First-principles data

- Ga4GeSb2Se (I-42m), H interstitial: r²SCAN, against HSE06's band edges donor level below the CBM 0.03 eV, depth of the defect's deepest level from the nearer band edge 0.03 eV, acceptor CTL w.r.t. VBM 0.63 eV, formation energy of H_i⁺ at the VBM 1.07 eV